First-principles data

bare (110) face of tungsten, reaction AlEt3 → C6H14Al* + H* (by C-H scission; AlEt3 = triethylaluminium) at a full inhibitor layer of butanethiol (bound by BuSH → C4H9S* + ½ H2; 6.1 per nm²), 1.48 nm² periodic slab model | optB88-vdW//r²SCAN+rVV10 (remark: not checked against measurements; from a constrained structure, not a true saddle) | ΔE‡ relative to the separated reactants: 3.33 eV | energy barrier with respect to the adsorbed state: 4.01 eV | transition-state energy difference between the inhibited and uninhibited surfaces (inhibited − uninhibited, each at its best site): 5.07 eV